| compound | space group | system | functional | remark | result |
|---|---|---|---|---|---|
| CoRu3 | P-6m2 | Si as a dilute alloying solute | DFT-r2SCAN | it replaces Co | solution energy at the solubility limit 0.20 eV; volume change ΔV 1.4 Å³ per solute atom |
| α-WC | - | Si as a dilute alloying solute | DFT-r2SCAN | it replaces C | solution energy at the solubility limit 3.59 eV; volume change ΔV 9.8 Å³ per solute atom |
| Mo3Co2N | P4132 | dilute Fe solute | DFT-r2SCAN | it replaces Co | solution energy at the solubility limit 0.35 eV; volume change ΔV 1.0 Å³ per solute atom; μ_solute 2.9 μ_B |
| Ti2GaC MAX phase | P63/mmc | dilute As solute | DFT-r2SCAN | it replaces Ga | solution energy at the solubility limit -0.10 eV; volume change ΔV -2.5 Å³ per solute atom |
| L12 Ni3Cu | - | Mo as a dilute alloying solute | DFT-r2SCAN | it replaces Cu | solution energy at the solubility limit -0.23 eV; volume change ΔV 3.8 Å³ per solute atom |
| Pt2Sn3 | P6_3/mmc | Co as a dilute alloying solute | DFT-r2SCAN | it replaces Pt | solution energy at the solubility limit 0.39 eV; volume change ΔV -8.4 Å³ per solute atom; μ_solute 0.6 μ_B |
| D8m W5Si3 | - | Hf as a dilute alloying solute | DFT-r2SCAN | it replaces W | solution energy at the solubility limit 0.27 eV; volume change ΔV 4.6 Å³ per solute atom |
| YNi4As2 | P4_2/mnm | Mn as a dilute alloying solute | DFT-r2SCAN | it replaces Ni | solution energy at the solubility limit 0.69 eV; volume change ΔV 5.0 Å³ per solute atom; μ_solute 3.5 μ_B |
| theta-TaN | P-6m2 | dilute In solute | DFT-r2SCAN | it replaces Ta | solution energy at the solubility limit 3.84 eV; volume change ΔV 4.3 Å³ per solute atom |
| TiTaN2 | P4/mmm | Co as a dilute alloying solute | DFT-r2SCAN | it replaces Ta | solution energy at the solubility limit -0.24 eV; volume change ΔV -2.2 Å³ per solute atom; μ_solute 1.9 μ_B |
| C54 TiGe2 | - | Pt as a dilute alloying solute | DFT-r2SCAN | it replaces Ge | solution energy at the solubility limit 1.65 eV; volume change ΔV 3.5 Å³ per solute atom |
| Chevrel-phase BaMo6S8 | - | Mn as a dilute alloying solute | DFT-r2SCAN | it replaces Ba | solution energy at the solubility limit 0.78 eV; volume change ΔV -6.1 Å³ per solute atom; μ_solute -4.2 μ_B |